Computed values

At the PBE+D3(BJ) level, a 2D form of monoclinic HfTiS2Se2 (P2/m, #10) (2-layer) shows a mean distance to the nearest neighbour of 2.501 Å, a height between the outermost atoms of 9.172 Å and a mean spacing of the layers of 5.883 Å.
At the SevenNet-l3i5 (machine-learned potential) level, substitutional Bi on the Cd site in trigonal PbCdSSe (P3m1, #156) (substituted fraction x = 1/9) (remark: doubtful: it includes the strain energy of another functional's geometry) shows a substitution energy of 0.33 eV.